compound, symmetry, system, method, remark, result, measured
Au2CuSn3, "R-3c, #167", "In replacing Au, 25% In doping", vdW-DF-cx, -, average DOS within approximately ±0.4 eV of the Fermi level 0.387 states/eV per atom, -
cubic Laves phase Au2Bi, -, "Sn replacing Bi, 1/8 substitution", PBE, doubtful, average DOS within approximately ±0.4 eV of the Fermi level 0.246 states/eV per atom, -
CsCl-type RuAl, -, "Cd replacing Al, 1/16 substitution", r²SCAN, -, average DOS within approximately ±0.4 eV of the Fermi level 0.779 states/eV per atom, -
ordered Sn0.1Ge0.9, "Cm, #8", "Si replacing Ge (site 5 of 9), 1/27 substitution", PBEsol, -, average DOS within approximately ±0.4 eV of the Fermi level 0.063 states/eV per atom, -
AuCuSn2, "P312, #149", "Ag replacing Cu (site 1 of 3), 16.7% Ag doping", r2SCAN+D3(BJ), -, average DOS within approximately ±0.4 eV of the Fermi level 0.332 states/eV per atom, -
Ti2TaN3, "P-3m1, #164", -, SCAN, -, average DOS within approximately ±0.4 eV of the Fermi level 0.409 states/eV per atom, -
GdScSi2, Amm2, -, PBE, -, average DOS within approximately ±0.4 eV of the Fermi level 0.640 states/eV per atom; spin polarization ratio near the Fermi energy -10.75 %; largest atomic spin magnetic moment 6.995 μ_B, -
TaNbCN, "Pmm2, #25", "O replacing N, 25% O doping", r²SCAN, -, average DOS within approximately ±0.4 eV of the Fermi level 0.431 states/eV per atom, -
δ-AuSn, P63/mmc, "Ge substituting for Sn, 1 in 16", PBEsol, doubtful, average DOS within approximately ±0.4 eV of the Fermi level 0.318 states/eV per atom, -
LiFeP, P4/nmm, -, SCAN, doubtful, average DOS within approximately ±0.4 eV of the Fermi level 0.455 states/eV per atom, -
B27 TiSi, -, "Bi replacing Si, 12.5% Bi doping", PBEsol, -, average DOS within approximately ±0.4 eV of the Fermi level 0.455 states/eV per atom, -
YCI, -, "neutral I monovacancy in a sheet, 24-atom simulation cell", r²SCAN, -, average DOS within approximately ±0.4 eV of the Fermi level 0.273 states/eV per atom, -
PtNiSi2, "Pmn21, #31", -, PBE, -, average DOS within approximately ±0.4 eV of the Fermi level 0.297 states/eV per atom, -
W2Ti2C3Si, P-3m1, "Nb substituting for W (6-fold site), 8.33% Nb", r²SCAN, -, average DOS within approximately ±0.4 eV of the Fermi level 0.381 states/eV per atom, -
Hf4CN3, "C2/m, #12", "Zr replacing Hf (next to 1 C and 5 N), 6.25% Zr doping", vdW-DF-C09, -, average DOS within approximately ±0.4 eV of the Fermi level 0.263 states/eV per atom, -
Ti3NbCo8, P-4m2, "neutral Ti vacancy (next to 12 Co and 4 Ti), 24-atom cell", PBEsol, -, average DOS within approximately ±0.4 eV of the Fermi level 1.413 states/eV per atom, -
SrMg2, "P63/mmc, #194", "neutral Mg monovacancy (site 1 of 2), 36-atom simulation cell", r²SCAN, -, average DOS within approximately ±0.4 eV of the Fermi level 0.661 states/eV per atom, -
MnZn, "Pm-3m, #221", "neutral Zn on the Mn site, 32-atom simulation cell", PBEsol, -, average DOS within approximately ±0.4 eV of the Fermi level 0.618 states/eV per atom; spin polarization ratio near the Fermi energy -32.46 %; cell spin magnetic moment 41.98 μ_B; largest atomic spin magnetic moment 3.015 μ_B, -
CaRh2, Fd-3m, "neutral O interstitial, 24-atom cell", r²SCAN, -, average DOS within approximately ±0.4 eV of the Fermi level 0.750 states/eV per atom, -
bcc Fe, Im-3m, -, PBE, -, average DOS within approximately ±0.4 eV of the Fermi level 0.931 states/eV per atom; spin polarization ratio near the Fermi energy 30.10 %; largest atomic spin magnetic moment 2.102 μ_B, "ordered moment 2.2 μB (bcc, for Fe, 0 K, neutron diffraction)"
In2S2Se, "Cc, #9", -, revTPSS, doubtful, average DOS within approximately ±0.4 eV of the Fermi level 0.013 states/eV per atom, -
ordered W0.5Mo0.5N, "Pmm2, #25", "neutral H interstitial, 32-atom simulation cell", PBE, -, average DOS within approximately ±0.4 eV of the Fermi level 0.490 states/eV per atom, -
PdSeS, "P213, #198", -, optB86b-vdW, -, average DOS within approximately ±0.4 eV of the Fermi level 0.562 states/eV per atom, -
SrCu4As2, "R-3m, #166", "neutral Sr monovacancy, 28-atom simulation cell", PBE+D3(BJ), -, average DOS within approximately ±0.4 eV of the Fermi level 0.244 states/eV per atom, -